LDA run on Rb2NaRhF6 [Fm-3m], (110) surface, 12.0 Å film finished: valence band maximum below the vacuum level = 4.85 eV
HSE06@PBE run on BiSbTe3, sheet finished: electron affinity (EA) = 4.22 eV
r2SCAN run on GaBNP [Pmc21] finished: lattice parameter along the a axis = 3.231 Å, length of lattice vector b = 5.682 Å, c-axis length = 5.146 Å
LDA run on AgCu7 [P4/mmm, no. 123], (110) slab, 5.5-Å-thick slab (remark: doubtful: it includes the strain energy of another functional's geometry) finished: surface energy γ = 2.06 J/m2
HSE06 run on MnFe2CoNi2 [P4mm], (110) surface, 6.9 Å film finished: magnetic moment = 2.26 Bohr magnetons per atom
HISS run on PbZrO3 [P2_1/c, no. 14], neutral vacant O site (Va_O) (next to 3 Zr), periodic cell with 40 atoms finished: calculated largest spacing between adjacent energy levels near the Fermi level = 2.307 eV, calculated occupied-unoccupied gap = 1.994 eV
r2SCAN run on VMo2S4 [P-1, no. 2], W substitutional on Mo (W_Mo), 1/8 substitution (remark: doubtful: it includes the strain energy of another functional's geometry) finished: substitutional energy = 0.22 eV
LDA run on HfCoAl5 [P4/mmm, no. 123], neutral vacant Al site (Va_Al) (11-fold site), periodic cell with 28 atoms finished: density of electronic states g(E) within roughly 0.4 eV on either side of the Fermi level = 0.344 states/eV per atom
r2SCAN+SOC run on Y2Pt4NiGa3 [C222, no. 21], Si substitutional on Ga (Si_Ga) (8-fold site), 1/9 substitution finished: density of electronic states g(E) within roughly 0.4 eV on either side of the Fermi level = 0.532 states/eV per atom
HSE06 run on Ti5MoRu4 [P4/mmm, no. 123], (101) slab, 12.0-Å-thick slab (remark: doubtful: it includes the strain energy of another functional's geometry) finished: surface energy γ = 3.03 J/m2
r2SCAN+D3(BJ)-ATM run on HfZr3NbN5 [R3m], neutral B interstitial, 30-atom cell finished: density of electronic states g(E) within roughly 0.4 eV on either side of the Fermi level = 0.293 states/eV per atom
HSEsol run on SiS, sheet finished: valence band maximum below the vacuum level = 5.53 eV